Computed values

Formula & Symmetry & System & Method & Remark & Result \\
\hline
NpOAt & P4/nmm & - & r²SCAN+rVV10 & - & volume 26 Å³ per atom \\
Ba2Mn3As2O2 & I4/mmm & (112) surface, ending in 3 Mn over Ba and, on the other side, ending in Ba over As & r²SCAN & - & mean surface energy 1.19 J/m²; mean tensile surface stress averaged over directions 0.8 N/m \\
Ca5Mg4Rh4 & I4/m & (001) surface, ending in Ca5Mg4Rh4 over Ca5Mg4Rh4 & r²SCAN & - & outer atoms move out from slab middle (Mg) 0.06 Å; outer atoms move out from slab middle (Rh) -0.37 Å \\
rhombohedral perovskite lanthanum aluminum oxide & - & Al-site Si paired with a vacant La site & PBE0 & the host may rearrange around Si_Al–v_La(+1) & binding energy (positive if they attract) (Si_Al(+1) + v_La(0) → Si_Al–v_La(+1)) 0.12 eV \\